At the HSE06+D3 level, C8H16N2O8S2 (space group P-1) (-1.5% uniaxial strain along [001], other dimensions held) shows a calculated smallest valence-to-conduction band gap at the same k-point of 4.760 eV.
According to PBEsol+DMFT, FePt4Ni4 intermetallic (space group I4/mmm) (-2.4% uniaxial strain along [100], other dimensions held) has a largest lasting magnetic moment of any d shell in the paramagnetic regime of 2.684 μ_B and a max. d-shell μ_inst of 2.882 μ_B.
According to PBEsol+U, EuHCl (space group P4/nmm) (+1% uniaxial strain along [110], other dimensions held) has a net magnetic moment μ of 2.33 μ_B/atom.
At the r2SCAN level, Sc2AuSi3 (scandium gold silicide) (space group P-6m2) (remark: doubtful: it relaxed to a cell whose proportions differ from the given one's by over 8%) shows a ΔE_f of -0.61 eV per atom.
At the HSE06 level, CdAl2Te4 (space group P-42m) (on the lattice of ZnAl2Te4) shows a nearest-neighbor distance averaged over all atoms of 2.643 Å and a mean bond length between the Cd site and its 4 nearest neighbours of 2.769 Å.
At the PBEsol level, RhCo7 intermetallic (space group P-6m2) (+2.4% biaxial strain in the (11-20) plane, other dimensions held) shows a calculated band gap of 0.00 eV.
According to PBEsol, HfWV2C4 (hafnium tungsten vanadium carbide) (space group C2/m) has a lowest ω_opt(Γ) (< 0 if imaginary) of 68.27 cm^-1.
At the evGW@r²SCAN level, C2I4O2Pt2 (space group C2/c) shows a calculated band gap of 3.88 eV.
At the HSE06 level, Ga5AlP2Sb4 (space group C2) shows a calculated smallest valence-to-conduction band gap at the same k-point of 1.294 eV.
At the PBEsol level, rock-salt potassium bromide (space group Fm-3m) (+3% uniaxial strain along [111], other dimensions held) shows a lowest ω_opt(Γ) (< 0 if imaginary) of 103.2 cm^-1, a mean high-frequency relative permittivity of 2.579, a zero-frequency electronic refractive index (directional average) of 1.606 and a birefringence (n_e − n_o) of 0.003. As measured, unstrained KBr (Fm-3m) has a refractive index of 1.529 (at 8700 nm). As measured, unstrained KBr (rock-salt, Fm-3m) has an electronic permittivity of 2.33 (square of optical refractive index).
At the HSE06 level, MoRu5 intermetallic (space group Cmmm) shows an atomic volume of 13.6 Å^3/atom.
At the r²SCAN+D3(BJ)-ATM level, Nb3Ru4In (space group R-3m) (-0.75% biaxial strain in the (0001) plane) shows an atomic volume of 15.6 Å^3/atom.
At the SevenNet-0 (machine-learned potential) level, CsGaCl3 (space group Fm-3m) shows an atomic volume of 29.8 Å^3/atom.
According to rev-vdW-DF2, WPtTe4 (space group P2/m) has a mean bond length between the W site and its 6 nearest neighbours of 2.735 Å.
At the PET-OMat-S (machine-learned potential) level, LiPtPd2 intermetallic (space group P4/mmm) shows a C44 of 73.52 GPa, a Voigt-Reuss-Hill Poisson ratio ν_VRH of 0.357, a polycrystalline longitudinal sound velocity of 4.235 km s⁻¹, a v_t (polycrystal) of 1.999 km s⁻¹ and a Debye temperature derived from elastic moduli of 274.5 K.
At the MACE-MPA-0 (machine-learned potential) level, ilmenite-type zinc metatitanate (+2% biaxial strain in the (0001) plane) shows an E_strained − E_unstrained of 9.797 meV atom⁻¹ and a direction-averaged in-plane stress σ_ip (positive for tension) of 7.205 GPa.
According to PBEsol, Ag3Cu4 intermetallic (space group I4/mmm) (-1% biaxial strain in the (001) plane) has an atomic volume of 13.6 Å^3/atom.
At the PET-OMat-S (machine-learned potential) level, Sn3Si4C3 (space group R3m) shows a ΔE_f of 0.57 eV per atom.
According to RPA@r²SCAN, LiO (space group F-43m) has a relative energy vs. the P63/mmc polymorph of 634.0 meV atom⁻¹.
At the r2SCAN level, AgIn3As2S2 (space group P-4m2) shows a Voigt–Reuss–Hill shear modulus of 20.72 GPa, a Young's modulus E in the Hill approximation of 55.54 GPa, a C11 of 98.77 GPa, a C12 of 30.99 GPa and a C13 of 48.13 GPa.
At the HSE06 level, tetragonal zircon bismuth vanadium tetraoxide shows a calculated smallest valence-to-conduction band gap at the same k-point of 3.731 eV and a reciprocal of the direction-averaged inverse hole effective mass of 0.737 m_0.
At the r2SCAN level, Mg4Zn3O7 (space group R-3m) (at 2 GPa) shows a reciprocal of the direction-averaged inverse hole effective mass of 1.248 m_0.
At the rigid-ion Morse (force field) level, SnGe3O8 (space group C2/m) (-1% uniaxial strain along [100]) shows an E_strained − E_unstrained of 0.902 meV atom⁻¹ and a uniaxial normal stress (compression negative) of -2.883 GPa.
According to r²SCAN+rVV10, B2PAs (space group I-42d) (+0.8% uniaxial strain along [001]) has a conduction-band effective mass of 0.29 m_0.